Formula & Space group & Method & Result \\
\hline
TlSnF3 & R3m & r2SCAN+rVV10 & energy of formation -2.2 eV per atom \\
SrLu$_{2}$O$_{4}$ & P2/m, no. 10 & DFT-HSE06 & net moment 0.0 μB per atom \\
Li$_{10}$CuO$_{4}$(O$_{2}$)$_{2}$ & P$\bar{4}$, no. 81 & DFT-r2SCAN & volume 9 Å³ per atom \\
MgBe$_{2}$N$_{2}$ & P$\bar{3}$m1, no. 164 & AFQMC on cohesion (with the RPA's size correction) & cohesive energy by AFQMC 4.89 eV per atom; share of the cohesive energy that comes from correlation 33 % \\
YRhGa & Pnma, no. 62 & DFT-PBE & density 7.55 g/cm³; cohesive energy 5.06 eV/atom; states at Fermi level 0.62 per eV per atom \\
MgFe$_{2}$Al$_{5}$ & Pnnm, no. 58 & DFT-r2SCAN & net moment 0.4 μB per atom \\
CsLaMnSe$_{3}$ & Cmcm, no. 63 & a test of r2SCAN+rVV10's magnetic order (no splitting calculated) & mean altermagnetic splitting in HSE06 0.000 eV \\
CoOsIr & Ama2, no. 40 & DFT-r2SCAN & bulk modulus 323 GPa \\